Ce-doped tetragonal Hf0.5Zr0.5O2 (P42/nmc) with 6.25% of the cation sites substituted, εxx = εyy = +1% referred to the polar phase's (111) plane, this phase's own lowest-energy orientation, one SQS realization, Hf15Zr15Ce2O64 by r2SCAN+rVV10 -> crystal volume per cation-sublattice site 34.03 Å^3, σ∥ (mean in-plane stress, tensile positive) 2.3 GPa